First-principles data

harmonic transition-state theory on optB88-vdW//rev-vdW-DF2 predicts that the reaction CH2C(C)CH* → CH2CC* + CH* on Ru(0001) precovered with 3.9 O per nm² (1.02 nm² cell) (remark: the same calculation in rev-vdW-DF2 missed its lab check on clean surfaces' barriers) has a base-10 logarithm of the forward reaction rate constant in s⁻¹ at 200 °C of 5.5, a base-10 logarithm of the forward reaction rate constant in s⁻¹ at 300 °C of 7.0, a base-10 logarithm of the forward reaction rate constant in s⁻¹ at 400 °C of 8.0 and a log10 of the site-normalized backward rate constant in s⁻¹ at unit coverages, 300 °C of 3.5.
harmonic transition-state theory on rev-vdW-DF2 gives CCCC* → CCC* + C* on Mo(110) (remark: this method missed its lab check on barriers) a base-10 logarithm of the forward reaction rate constant in s⁻¹ at 200 °C of -1.2, a base-10 logarithm of the forward reaction rate constant in s⁻¹ at 300 °C of 1.3, a base-10 logarithm of the forward reaction rate constant in s⁻¹ at 400 °C of 3.1 and a log10 of the site-normalized backward rate constant in s⁻¹ at unit coverages, 300 °C of 0.8.
harmonic transition-state theory on r²SCAN+rVV10//rev-vdW-DF2 predicts that the reaction Rh(acac)(cod)* + O* → Rh(cod)* + CH3C(O)2CHC(CH3)O* on Rh(211) (acac: acetylacetonate, cod: 1,5-cyclooctadiene) (remark: the same calculation in rev-vdW-DF2 missed its lab check on barriers; a lower path, on which other bonds change too, may exist; only an estimate, as no saddle converged; the slab's lower magnetic state isn't used) has a log10 of the forward rate constant in site⁻¹ s⁻¹ at 200 °C and unit coverages of -5.7, a log10 of the forward rate constant in site⁻¹ s⁻¹ at 300 °C and unit coverages of -2.4, a log10 of the forward rate constant in site⁻¹ s⁻¹ at 400 °C and unit coverages of -0.2 and a log10 of the site-normalized backward rate constant in s⁻¹ at unit coverages, 300 °C of -8.4.